With LDA, we obtain for trigonal CsLiHgF$_6$ (P312) an electronic DOS in a window of about ±0.2 eV centered on the Fermi energy of 1.102 states/eV per atom.

Calculations on C$_{\mathrm{N}}$ (site 2 of 2) in trigonal TaWN (P31m) (1 in 9) with LDA (remark: doubtful: it includes the strain energy of another functional's geometry) yield a substitutional energy of 1.50 eV.

With HSE06, we obtain for the (100) facet of tetragonal CaPtAuAl$_2$ (P4/nmm) (4.3 Å film) a work function Φ of 3.24 eV.

With BEEF-vdW, we obtain for As substituting for S (site 1 of 7) in Nb2Mo2S7Se (P3m1) (1 in 21) (remark: doubtful: it includes the strain energy of another functional's geometry) a substitutional energy of 2.16 eV.

With r2SCAN, we obtain for the (0001) facet of hexagonal TaSn$_2$ (P6$_2$22) (12.3 Å film) an E$_{surf}$ of 1.30 J/m².

Calculations on Zn$_{\mathrm{Li}}$ (site 3 of 3) in monoclinic Li$_2$NbO$_3$ (C2/m) (1 in 12) with r²SCAN+D3(BJ)-ATM (remark: doubtful: it includes the strain energy of another functional's geometry) yield a substitutional energy of 3.03 eV.

With r2SCAN, we obtain for tetragonal Cs$_2$PdH$_2$ (I4/mmm) an elastic stiffness constant C$_{44}$ of 1.13 GPa and a Poisson's ratio (Hill) of 0.345.

Calculations on the (111) facet of cubic CuSn$_2$ (Fm$\bar{3}$m) (11.1 Å film) with HSEsol (remark: doubtful: it includes the strain energy of another functional's geometry) yield an E$_{surf}$ of 0.60 J/m².